When the potassium barium ruthenium fluoride KBaRuF₆ (I4̄) is calculated with r2SCAN meta-GGA (remark: the magnetic order is undecided), the net magnetic moment is 0.00 μB/atom.
We ran PBEsol+DMFT at 600 K with J = 0.2 eV and a fixed double counting, paramagnetic on the titanium niobium sulfide TiNb₃S₆ (P6₃22) (j: 0.2, double counting: fixed, bands: pbesol, kelvin: 600) and found that its paramagnet's gap by DMFT is 0.0 eV, its paramagnet's largest lasting local moment along one axis by DMFT is 0.87 μB and its largest instantaneous local moment along one axis by DMFT is 1.60 μB.
When the barium calcium yttrium carbide Ba₂CaY₂C₃ (P2₁/m) is calculated with r2SCAN meta-GGA, the largest atomic moment is 0.10 μB, the magnetisation is 0.00 T and the size of the spin polarisation at Fermi level is 0.00 %.
We ran HSE06+D3 on the titanium tungsten oxide TiW₂O₇ (I4̄m2) and found that its largest atomic moment is 0.24 μB and its magnetisation is 0.04 T.